Task: estimate the LC-ωPBE-D3(BJ)/SMD//B3LYP-D4 result for the aqueous oxidation of the Si-P bond of SiH2(OH)-PH2 (a cluster model of phosphorus-doped silicon) by H2O2 (extra explicit H2O: 3, etchant: 1 mol/L, reaction type: multistep oxidation) (remark: this method missed its lab check; in ωB97M-V/SMD it lies below a neighboring minimum, so is no barrier from that side).
Answer: Gibbs free energy change from the isolated reactants to the second transition state (involving 2 H transfers) at 25 °C 74.2 kJ/mol